Formula	Space group	Case	Theory	Remark	Result	observed
Zn4S3Se	P3m1	-	GGA-PBEsol	-	B_0 76 GPa	-
As2PbSi	R3m, rhombohedral	-	DFT-LDA	doubtful: it includes the strain energy of another functional's geometry	E_form 0.1 eV/atom	-
O4SiZr	F-43m, cubic	at p = 5 GPa	B3LYP	-	calculated E_g (direct) 6.687 eV	-
NiSi2	Fm-3m	-2.25% uniaxial strain along [110], other dimensions held	GFN1-xTB (tight binding)	-	lowest optical-branch frequency at the BZ center (negative for an imaginary mode) 184.1 cm^-1	-
STeV	P3m1, trigonal	with the lattice vectors of HfSTe	r2SCAN+rVV10	-	magnetic moment per atom 0.4 μB/atom	-
Si3As4	I-43d	-	revPBE	-	mean density of states in a window of roughly ±0.4 eV centred on E_F 0.279 states/eV per atom	-
CuNiSi4	P4/mmm, tetragonal	at p = 6 GPa	PBE+SOC	doubtful	mean density of states in a window of roughly ±0.2 eV centred on E_F 0.343 states/eV per atom	-
HgMgO8W2	P2, monoclinic	-	optB88-vdW	doubtful	hole effective mass m_h* harmonically averaged over directions 1.795 m_e	-
HfSi4Ti3	Pm, monoclinic	+1.2% uniaxial deformation along [001]	GGA-PBEsol	-	unit-cell edge length a 5.025 Å; unit-cell edge length b 3.637 Å; lattice constant c 6.646 Å; mass per unit volume 5.941 g/cm³; average nearest-neighbor distance ⟨d_NN⟩ 2.492 Å; d_min(Si–first shell) 2.393 Å	-
GaGe2V	R3m, rhombohedral	with the lattice vectors of InVGe2	GGA-PBEsol	-	mean density of states in a window of roughly ±0.2 eV centred on E_F 0.568 states/eV per atom; Fermi-surface average of v_F 3.731 10⁵ m/s	-
GeHf	Fm-3m, cubic	-	r²SCAN	-	mean density of states in a window of roughly ±0.2 eV centred on E_F 0.220 states/eV per atom; Fermi-surface average of v_F 5.609 10⁵ m/s	-
cubic LaO3Ti	-	+2.4% isotropic strain within the (001) plane	optB88-vdW	doubtful	strain energy E_s 13.29 meV/atom	-
GeC	P-6m2	-	GGA-PBEsol	-	mean atomic volume 11 Å3/atom	-
NiW3	Fm-3m, cubic	-	GGA-PBEsol	-	calculated electronic band gap 0.0 eV	-
Bi3AlO6	R3	-1.5% biaxial strain in the (0001) plane	GGA-PBE	-	mean atomic volume 14 Å3/atom	-
ZrAlB4	Pmmm	-1% biaxial strain in the (001) plane	PET-MAD-S 1.6 (machine-learned potential)	without LO-TO splitting	highest Γ-point phonon frequency 866 cm^-1	-
Cd2Bi2O7	Fd-3m	-	MACE-MPA-0 (machine-learned potential)	-	E_form -1.0 eV/atom	-
Ni3PdSi8	Cmmm, orthorhombic	-	GGA-PBE	-	E_form -0.3 eV/atom	-
rutile NbO2	-	-	GGA-PBE	-	unit-cell edge length a 4.962 Å; lattice constant c 2.919 Å; mass per unit volume 5.773 g/cm³; average nearest-neighbor distance ⟨d_NN⟩ 2.030 Å	a = 4.82, c = 2.98 Å (C4 (rutile type)), density = 5.9 g/cm³ (rutile type)
HfZrSeS3O2	-	sheet, +2% biaxial strain in its plane	HSEsol	doubtful	electron affinity (EA) 3.6 eV	-
CoMgO6Sr3	R-3c, rhombohedral	ferromagnetically ordered	PBEsol+U	-	magnetic moment per atom 0.5 μB/atom	-
Bi3Cu3Sn2	Pmm2, orthorhombic	-	GGA-PBEsol	-	E_form 0.2 eV/atom	-
O8Ti3Zr	P2/m, monoclinic	+1.5% isotropic strain within the (100) plane	GFN1-xTB (tight binding)	-	calculated electronic band gap 1.6 eV	-
Al2AsSb	P-4m2, tetragonal	+2% uniaxial deformation along [110], cell otherwise fixed	GW (G₀W₀@PBE)	-	calculated electronic band gap 1.1 eV	-